Computed values

gas-phase dissociation SbEtCl2⁻ → SbEtCl⁻ + Cl by ωB97M-V//ωB97X-D3(BJ) (remark: not checked against measurements) => reaction energy for dissociation at 0 K 3.62 eV
gas-phase dissociative ionization e⁻ + Cr(acac) → Cr + acac⁺ (rearranged) + 2 e⁻, acac: acetylacetonato by ωB97M-V//ωB97X-D3(BJ) (remark: not checked against measurements) => minimum energy thermochemically required for the reaction at 0 K 11.77 eV
rhombohedral ZnInGaO<sub>4</sub> (space group R3m), vanadium-for-In substitution, ordered model, charge +2, no free-carrier scattering, 1e20 defects/cm³, averaged over directions by HSE06 (partly with r²SCAN force constants) + T-matrix and Boltzmann transport (remark: the same calculation in r2SCAN missed its lab check on dopants that give free carriers; the defect's scattering is probably a little low; the change in the bonds probably reaches beyond the atoms calculated; the real, disordered material conducts heat much less well) => lattice contribution to thermal conductivity at room temperature including boundary scattering with L<sub>b</sub> = 20 nm 4.65 W/(m·K), lattice contribution to thermal conductivity at room temperature including boundary scattering with L<sub>b</sub> = 100 nm 7.52 W/(m·K), lattice contribution to thermal conductivity at room temperature including boundary scattering with L<sub>b</sub> = 1000 nm 12.4 W/(m·K)
gaseous BMe2(NCO), name: (isocyanato)dimethylborane by ωB97M-V//ωB97X-D3(BJ) => N 2p contribution to the orbital from which the electron is removed in vertical ionisation 35 %, C 2p contribution to the orbital from which the electron is removed in vertical ionisation 33 %, O 2p contribution to the orbital from which the electron is removed in vertical ionisation 18 %, B 2p contribution to the orbital from which the electron is removed in vertical ionisation 6 %, RMS radius of the orbital vacated by vertical ionization 2.0 Å
gas-phase reaction [AlMe2(NEt2)]2 → 2 AlMe2(NEt2) by ωB97M(2)//PBE0-D3(BJ) (remark: not checked against measurements) => ΔH<sub>diss</sub> at 298 K 229.2 kJ/mol
gas-phase dissociation GeHMeCl⁺ → GeMeCl⁺ + H by ωB97M-V//ωB97X-D3(BJ) (remark: not checked against measurements) => reaction energy for dissociation at 0 K 3.18 eV
the reaction Ru(EtCp)(dmpd)* → Ru(EtCp)* + dmpd* on Ru(0001) precovered with 5.0 H per nm², 1.59 nm² cell, dmpd: 2,4-dimethylpentadienyl by RPBE//rev-vdW-DF2 (remark: the search may have missed a lower arrangement of the layer; DFT didn't follow the whole path; the reactant is unbound in this method, so this means little) => E<sub>a</sub> from the adsorbed reactant 1.19 eV
(210)-oriented cubic Mo<sub>3</sub>Si surface (space group Pm-3n), outer planes as cut: Mo4Si/Mo/Si/Mo at depths of 0.0/0.5/1.1/1.6 Å by optB88-vdW//rev-vdW-DF2 (remark: not checked against measurements) => surface energy γ (at mid-range chemical potentials) 2.98 J m⁻²
a single W adatom at a B step (with a triangular microfacet) of Rh(111) by transition-state theory on RPBE with PBEsol's prefactor (remark: the same calculation in r2SCAN+rVV10 missed its lab check on barriers; the adatom is metastable, as it's lower once it enters or rearranges the surface) => downhill hop rate across the step edge, per path, 25 °C 0.0012 s⁻¹, downhill hop rate across the step edge, per path, 100 °C 1.5 s⁻¹, downhill hop rate across the step edge, per path, 250 °C 5100 s⁻¹, downhill hop rate across the step edge, per path, 400 °C 460000 s⁻¹
the reaction Ir(C2H5)F5* → Ir(C2H4)F5* + H* on Ir(111) by optB88-vdW//rev-vdW-DF2 (remark: the same calculation in rev-vdW-DF2 missed its lab check; further bonds break past the saddle) => E<sub>a</sub> from the adsorbed reactant 1.00 eV
H at the Mo(110)/TiN(111) coincidence interface with N-terminated TiN, one solute atom per 0.98 nm², matched at 14:13 surface cells, rotated by 0.8°, TiN strained by 0.2% and -2.7% by PBEsol (remark: not checked against measurements; an idealized interface, with no sites tried inside the TiN) => segregation energy at the most stable site, relative to an interstitial site in bulk Mo (negative = favorable segregation) -0.78 eV
adsorbed SiF<sub>2</sub>CH<sub>3</sub> on the Si-terminated (011) facet of IrSi (axes chosen so that b < a < c) by RPBE//rev-vdW-DF2 (remark: the same calculation in rev-vdW-DF2 missed its lab check; some starts fell apart, so it may be short-lived) => formation energy relative to CH<sub>4</sub>(g), SiH<sub>4</sub>(g), HF(g) and H<sub>2</sub>(g) -2.52 eV
cubic Ag (space group Fm-3m), Ga solute–vacancy exchange jump into a neighboring Ag site, 2.9 Å jump with fractional vector 0, 0.5, 0.5 by LAK + a wind-force scattering model (remark: the same calculation in r2SCAN missed its lab check) => wind effective charge–resistivity product K for current along the hop direction (negative if the atom is pushed with the electrons) -441 micro-ohm cm
an isolated pair of neutral Al and Sr atoms, lowest electronic state found, relative to the separate atoms by scalar-relativistic ωB97M-V (remark: not checked against measurements) => V(r = 0.2 Å) 9326.9 eV, V(r = 0.25 Å) 5792.3 eV, V(r = 0.3 Å) 3773.1 eV, V(r = 0.35 Å) 2581.6 eV, V(r = 0.4 Å) 1847.7 eV, V(r = 0.45 Å) 1369.7 eV
gaseous CHFClBr, name: bromochlorofluoromethane by ωB97M-V//ωB97X-D3(BJ) (remark: not checked against measurements; spin-contaminated; not a one-electron transition, so may not be a spectrum's first strong band) => anion VDE (anion is a weakly bound complex of fragments) 3.74 eV
first intermediate in the cleavage of the Ge–Si bond of the SiGe cluster model Ge(OH)<sub>3</sub>-SiH<sub>3</sub> by HF<sub>2</sub>⁻ in water, 3 further explicit waters, etchant at 1 mol/L, associative path; at this point: adduct by ωB97M-V/SMD//B3LYP-D4 => WBI of the Ge–Si bond to the leaving group 0.91, central Ge atomic charge (IAO) 1.33 e, intrinsic atomic orbital (IAO) charge of the departing silicon 0.42 e, Ge-F WBO (newly formed bond) 0.39
AlMe2Cl adsorbed on GaAs(100)-(2×2), ending in As-S pairs, coverage 0.78 per nm², intact by HSE06-D3//r²SCAN+rVV10 (remark: not checked against measurements; counts from the monomer, though the vapour can be largely dimers) => binding energy to the surface (negative if bound) -1.45 eV
C substituting for Si close to the interface of SiO<sub>2</sub> with the polar 4H-SiC surfaces, 1.4 Å into the 4H-SiC from interface 2, the C face, (000-1), of 4H-SiC against SiO2, at a site bonded to 4 C by HISS (remark: one site in one model; shallow levels aren't counted; includes a wider rearrangement of the stack) => stable charge state in the p-type limit (E<sub>F</sub> at the top of the 4H-SiC valence band) 2 e, stable charge state for E<sub>F</sub> at the 4H-SiC conduction band minimum 0.00 e
Ni2SbTe2 (space group P63/mmc), r2SCAN structure by PBEsol + Boltzmann transport with a constant mean free path (remark: the same calculation in r2SCAN missed its lab check; without dispersion, so weakly bound layers or chains may lie too far apart; a component's sign depends on the scattering that is assumed; so anisotropic that a polycrystal's value can lie far from the mean) => normal Hall coefficient at 295 K (low field along a, negative for n-type conduction) -1.95 ×10⁻¹⁰ m³/C, low-field ordinary R<sub>H</sub> (295 K, H ∥ c) 3.96 ×10⁻¹⁰ m³/C, orientationally averaged weak-field ordinary Hall coefficient at 295 K 0.019 ×10⁻¹⁰ m³/C
a shorted capacitor of tetragonal (P4mm) PbZr0.5Ti0.5O3 (001) between Cu(001) electrodes, 17 cation planes thick, ending in PbO, ordered alloy, fcc Cu strained to fit the film, single domain by r²SCAN+rVV10 (remark: this method missed its lab check; an interface reacted; includes any change in the interface's bonding) => n-type SBH difference between polarization states (away from minus toward the electrode) 0.06 eV, change in electron barrier height on polarisation reversal (away from the electrode minus towards it, rescaled to a thick film) 0.06 eV, eff. screening length 0.003 Å
a (111) superlattice of perovskite SrTiO3 and BaTiO3, 1 and 1 cation planes in turn, stress-free, space group R3m by PBEsol (remark: not checked against measurements) => lowest zone-centre optical mode frequency (40-atom cell, LO–TO splitting neglected) 85 cm^-1, highest Γ-point optical phonon frequency (40-atom cell, without LO-TO splitting) 794 cm^-1
α-Al<sub>2</sub>O<sub>3</sub>(0001), hydroxylated, 15.3 bridging OH groups/nm², reaction O-H* + Hf(MeCp)2Me(OMe) → O-Hf(MeCp)2(OMe)* + CH4 (first ligand exchange), 1.37 nm² cell by transition-state theory on HSE06-D3(BJ)//r²SCAN+rVV10 (remark: r2SCAN+rVV10 missed its lab check on barriers) => log10 of the surface reaction rate constant in s⁻¹, starting from the adsorbed state, at 100 °C -10.6, log10 of the surface reaction rate constant in s⁻¹, starting from the adsorbed state, at 200 °C -5.6, log10 of the surface reaction rate constant in s⁻¹, starting from the adsorbed state, at 300 °C -2.4, log10 of the surface reaction rate constant in s⁻¹, starting from the adsorbed state, at 400 °C -0.1
dissociative electron capture by gaseous HfCl<sub>3</sub>Br to give HfCl<sub>2</sub>Br⁻ and atomic chlorine by CCSD(T)//ωB97X-D3(BJ) (remark: not checked against measurements) => minimum energy thermochemically required for the reaction at 0 K 3.73 eV
hydrogen interstitial near the interface between monoclinic HfO<sub>2</sub>(001) and amorphous SiO<sub>2</sub>, 5.6 Å into the monoclinic HfO2 from interface 2, bonded to 1 O at charge +1, bonded to 3 Hf at charge -1 by HSE06 (remark: one site in one model; the H stays a proton, with its electrons on the stack's own atoms; this method missed its lab check) => isotropic Hf-177 hyperfine coupling constant of the atom with the largest spin density, charge state 0 20.9 MHz
wurtzite GaN, Si<sub>N</sub> center, net spin 0 μB at charge +5 and 1 μB at charge +4 by DD-r²SCAN (remark: it has rearranged away from the named sites; one charge is never the lowest (negative U); the same atoms are lower as another defect; an unsure charge correction; such values missed their lab check) => vertical emission energy for radiative electron capture at charge state +5 1.64 eV, vertical defect-to-conduction-band transition energy, initial charge +4 3.54 eV, vertical PL energy, valence band hole captured by the defect at q = +4 0.15 eV, vertical hole photoionization energy of the defect in charge state +5 2.05 eV
Ge(001)-2×1 surface without adsorbates, band of the wag of SiH2 bonded to Ge and Si (mixed with the twist of SiH2 bonded to Ge and Si; one mode per cell) at the reacting site after the step Si2H6(g) → Si2H5* + H* (at neighbouring atoms of two dimers in one row (bare Ge and bare Ge)), 2.6 nm² cell by PBEsol (remark: not checked against measurements; the product may have lower forms) => IR intensity per cell with the field normal to the surface 18 km/mol
reaction Cu(acac)2* → Cu(acac)* + acac* on Al-terminated θ-CuAl2(001) precovered with 3.8 CH3 per nm², 1.83 nm² cell, acac: acetylacetonate by harmonic transition-state theory on RPBE//rev-vdW-DF2 (remark: the barrier may be far too high, as the path may not begin at the reactant's lowest pose; the surface itself rearranges; the layer rearranges into a higher form than its reference, and a lower one may exist; the search may have missed a lower arrangement of the layer; an earlier saddle may be higher; may be too fast, as any rise to the separated fragments isn't counted) => log10(reaction probability per collision from the gas) at 300 °C, site blocking by the layer ignored -2.1
ZrO<sub>2</sub>:Ti (6.25 cat%) in the monoclinic P21/c phase, clamped to the polar phase's (001) plane at +2% biaxial strain, in its own lowest orientation, one quasi-random Zr30Ti2O64 cell by r²SCAN+rVV10 => effective CN of Ti 5.3, mean bond length at Ti sites 1.989 Å, effective CN of Zr 6.7, mean bond length at Zr sites 2.137 Å, effective CN of O 3.4, mean bond length at O sites 2.130 Å
clean (110)-oriented NiAl surface, O atom (bonded to C; one of 4 alike) of intact adsorbed Mo(CO)6, coverage 1.08 per nm² by r²SCAN ΔSCF on r²SCAN+rVV10 geometries (remark: its lab check passed, but had no case like this; at best metastable, as a reacted form is lower) => O 1s binding energy (referenced to the Fermi level, calibrated to one measured line) 532.74 eV
Te-doped Si (Fd-3m, 9.2×10²⁰ cm⁻³, 1.85 at.% substitutional Te), periodic array of neutral dopants, at the undoped r2SCAN lattice, no spin-orbit coupling by HSE06 on r²SCAN geometries (remark: this method missed its lab check) => E<sub>F</sub> − E<sub>VBM</sub> 1.419 eV, optical (conductivity) effective mass of electrons 0.392 m_e, unscreened Drude plasma energy 2.54 eV
single Hf atom on freestanding 1T-PtS<sub>2</sub> monolayer with one S vacancy in the top S layer, where it lands from above, in a periodic sheet of 47 atoms by HSE06+rVV10 on r²SCAN+rVV10 geometries => HOMO energy referenced to vacuum at the atom-bearing face -6.27 eV, E<sub>LUMO</sub> vs. vacuum level on the side with the atom -4.02 eV
the aqueous cleavage of the Al-O bond of Al(OH)F(H2O)-OAl(OH)2(H2O) (a cluster model of Al2O3) by H2O2 (keeping its O-O bond), 3 further explicit waters, etchant at 1 mol/L, a path on which the metal first binds the new group by PBE0-D3(BJ)/SMD//B3LYP-D4 (remark: this method missed its lab check; the metal has fewer neighbors than in many solids, so may react far more easily than its film; the metal may hold too few waters; ωB97M-V's barriers on metals are below measured ones; forms with a further bridge, which can be much lower, were left out) => free energy of activation ΔG<sub>act</sub> (25 °C, max. rise from reactants or any prior minimum) 39.8 kJ/mol, log₁₀(k<sub>TST</sub>/s⁻¹) per bond (25 °C, [etchant] = 1 M) 5.8